Simulation summary

ilmenite LiNbO3 | rSCAN (remark: doubtful: it includes the strain energy of another functional's geometry) | energy relative to the R-3c phase 4.20 meV per atom
CoF3 (Pm-3m) | DFT-PBE | energy relative to the R-3c phase 9.57 meV per atom
YAlO3 (R-3c), R3c starting geometry | DFT-PBEsol | energy relative to the R-3c phase 0.00 meV per atom